TaNb₄VC₃ (P3m1, No. 156)
functional: HSE03
N(E) within ~0.4 eV of EF: 0.318 states/eV per atom